compound  theory  remark  minimum activation energy for surface diffusion by hopping [eV]  surface exchange barrier [eV]
single Co adatom on Ta(110) with 0.25 ML Mo substituted into the top layer  DFT-PBEsol  not checked against measurements; functionals disagree on its spin; the added element's arrangement is assumed  0.737  1.069
titanium adatom on silver (100)  RPBE  the same calculation in r2SCAN+rVV10 missed its lab check on barriers  0.589  0.312